{"compound": "Pb4Pt2Sb2O13", "space_group": "Imm2", "method": "r2SCAN shifted to the HSE06 gap", "RI at 589 nm (along a)": 2.77, "refractive index n along [010] at λ = 589 nm": 2.65, "nc(589 nm)": 2.70}
{"compound": "LiYCu2As2", "space_group": "P-3m1", "method": "r2SCAN", "electronic density of states at the Fermi level N(EF) [per eV per atom]": 0.050}
{"compound": "BaSrCrO4", "space_group": "P21/m", "method": "r2SCAN+U", "conduction-band effective mass [m_e]": 2.00}
{"compound": "C12H12AgN3O5", "space_group": "P-1", "method": "r2SCAN+rVV10 shifted to the HSE06 gap", "principal refractive index at 589 nm (34° from b)": 1.70, "refractive index n at 38° from [100] (λ = 589 nm)": 1.82, "index of refraction at 589 nm for light polarized 12° from the c-axis": 2.02}
{"compound": "ordered SrMgGe0.5Si0.5", "space_group": "P-6m2", "method": "HSE06", "theoretical min. direct gap [eV]": 0.71, "theoretical Eg (with SOC) [eV]": 0.27}
{"compound": "C14H16O2Pd", "space_group": "C2221", "method": "r2SCAN+rVV10", "V/N [Å³/atom]": 9}
{"compound": "PdAlPaO6", "space_group": "P312", "method": "r2SCAN", "electric field gradient Vzz at Al [×10²¹ V/m²]": 0.28, "ηQ(Al)": 0.00, "Al NQCC (absolute value) [MHz]": 1.00, "highest Al NQR frequency [MHz]": 0.301, "electric field gradient Vzz at Pa [×10²¹ V/m²]": -35.9, "ηQ(Pa)": 0.00}
{"compound": "Na2RuO3", "space_group": "C2/c", "method": "r2SCAN shifted to the HSE06 gap", "theoretical optical absorption onset relative to Eg [eV]": 0.01, "photon energy hν at the 10 per micron onset of direct absorption [eV]": 2.15, "linear absorption coefficient (direct transitions, 589 nm) [per μm]": 0.00, "maximum theoretical PV efficiency for a 0.5-micrometer-thick absorber (direct absorption only) [%]": 19.6}